Simulation summary

- TaRhCoZn in F-43m, #216, (110) in-plane biaxial strain of +1.2%: PET-OMat-S (machine-learned potential) E_strain 3.756 meV atom⁻¹, average in-plane normal stress (+ tensile, − compressive) 3.450 GPa
- Ti3V2C3N2 in I4/mmm, #139: HSE06 formation energy from the elements -1.17 eV atom⁻¹